Simulation summary

Within a collision-limit estimate on CCSD(T)//PBE0-D3(BJ), the gas-phase reaction [InH2Br]2 → 2 InH2Br (remark: not checked against measurements) is found to have a common logarithm of an upper bound on the high-pressure-limit rate constant in s⁻¹ at 200 °C of 4.1, a common logarithm of an upper bound on the high-pressure-limit rate constant in s⁻¹ at 300 °C of 6.5 and a common logarithm of an upper bound on the high-pressure-limit rate constant in s⁻¹ at 400 °C of 8.1.

the reaction Ir(hfac)* + O* → Ir(CF3C(O)CC(CF3)O)* + OH* on Ir(111) (hfac: hexafluoroacetylacetonate) was studied in harmonic transition-state theory on RPBE//rev-vdW-DF2 (remark: the barrier may be too low, as DFT didn't follow the whole path), where its 200 °C forward rate constant per site at unit coverages, log10(k/s⁻¹) equals -17.3, its 300 °C forward rate constant per site at unit coverages, log10(k/s⁻¹) equals -12.1, its 400 °C forward rate constant per site at unit coverages, log10(k/s⁻¹) equals -8.4 and its log10 of the reverse rate constant in s⁻¹ at 300 °C, per site at unit coverages equals 2.0.

A freestanding NW (wire axis ∥ [10-10], D = 1.23 nm) of tantalum nitride (TaN) in P-6m2 (56 atoms/cell, cell formula Ta28N28) was studied in r2SCAN meta-GGA (remark: magnetic here, unlike the bulk, perhaps spuriously), where its average bond length change upon relaxation from the ideal cut equals -2.0 % and its greatest width of the nanowire between atomic centres equals 11.5 Å.

Intact adsorbed tBuCOOH on Mo(110) with half a monolayer of O adsorbed at three-fold hollows in a (2×1) pattern (coverage 0.89 × 10¹⁴ cm⁻²) was studied in r²SCAN on r²SCAN+rVV10 geometries, where its adsorbate-modified work function equals 4.17 eV.

Within optB86b-vdW on r²SCAN geometries, Ag at an interstitial site (Ag_i) in niobium nitride (Nb2N) in P-31m (remark: not checked against measurements) is found to have an E_sol(Ag) vs. bulk Ag of 6.58 eV.

Within r²SCAN + T-matrix and Boltzmann transport, N at an interstitial site (N_i) in 4H-SiC in P63mc (4H polytype, neutral, 1 unpaired electron, 1e20 defects/cm³, averaged over directions) (remark: this method missed its lab check; leaves out scattering by the defect's spin or reorientation) is found to have a k_L (T = 200 K) of 424 W/(m·K), a k_L (T = 400 K) of 166 W/(m·K) and a k_L (T = 600 K) of 109 W/(m·K).

Within transition-state theory on r²SCAN+rVV10, the reaction Si-O + HF → Si-F + H-O of one molecule with one Si-O bond in organosilicate glass (SiCOH) with two methyl groups to three Si (modelled as Si27C18O45H54) (at one 1.64 Å bond picked for a low product, with the attacked Si bonded to 3 O and 1 C, and the leaving O to 2 Si at an angle of 134° to the bond) (remark: not checked against measurements; the glass is a bond-switching model; no tunnelling or back reaction) is found to have a log₁₀(k_0/s⁻¹) at 25 °C, with the zero-point term absorbed into the prefactor k_0 of 13.1, a log10 of the reaction rate constant k in s⁻¹ at 400 °C, starting from the molecular precursor state beside the bond of 3.7, a reaction rate per bond at 400 °C in equilibrium with a gas reservoir at 1 bar (log10 of the value in s⁻¹) of -0.2, a log₁₀(k_0/s⁻¹) at 400 °C, with the zero-point term absorbed into the prefactor k_0 of 12.4, a log10 of the reaction rate constant k in s⁻¹ at 900 °C, starting from the molecular precursor state beside the bond of 7.2 and a reaction rate per bond at 900 °C in equilibrium with a gas reservoir at 1 bar (log10 of the value in s⁻¹) of 2.3.

the H3PO4-induced splitting of the Si–N bond in a water-solvated silicon nitride cluster (Si(NH2)2F-NHSiH3) (3 additional explicit water molecules, 1 M etchant, associative mechanism) was studied in ωB97M-V/SMD//B3LYP-D4 (remark: this method missed its lab check; probably overstates the barrier, as another protonated group would leave first; ωB97M-V's Si-N barriers are far below those from measured etch rates), where its gas-phase electronic contribution to the activation free energy at 25 °C equals 27.3 kJ mol⁻¹, its implicit-solvent correction to the activation free energy at 25 °C equals 15.4 kJ mol⁻¹, its zero-point energy contribution to the Gibbs free energy of activation at 25 °C equals -10.2 kJ mol⁻¹, its thermal correction to ΔH‡ at 25 °C (ZPE not included) equals 2.7 kJ mol⁻¹ and its entropy correction (-TΔS) to the Gibbs activation energy at 25 °C equals -8.4 kJ mol⁻¹.